First-principles data

bare Ru(0001) slab, reaction [C6H15O3Si]* + Ru(PhEt)(Et-chd) → [C6H15O3Si]Ru(PhEt)* + Et-chd (Ru(PhEt)(Et-chd) = (1-ethyl-1,4-cyclohexadiene)(ethylbenzene)ruthenium) at a full inhibitor layer of trimethoxy(propyl)silane (bound by Si(nPr)(OMe)3 → SiC6H15O3* + ½ H2; 1.9 per nm²), lateral cell area 1.57 nm², under 10 Pa of gas
functional: transition-state theory on optB88-vdW//r2SCAN+rVV10
remark: not checked against measurements; a spectator ligand has slipped on or left its metal; from a constrained structure, not a true saddle; the products lie above the transition state; with estimated vibrations
log10 of the site-normalised net rate (s⁻¹) at 150 °C, parallel reactions not considered: -22.7
log10 of the site-normalised net rate (s⁻¹) at 250 °C, parallel reactions not considered: -18.4
log10 of the site-normalised net rate (s⁻¹) at 350 °C, parallel reactions not considered: -15.4

methylated amorphous SiO₂ with 2.8 × 10¹⁴ Si-CH₃/cm² and 1.4 × 10¹⁴ OH/cm² (SiOCH model), tris(dimethylamino)silane adsorbed, 1.45 nm² supercell
functional: ωB97M-V//r2SCAN+rVV10
remark: not checked against measurements; one patch of a glass that a learned potential made; the slab may have a lower form
energy of molecular adsorption, with negative values meaning bound: -0.87 eV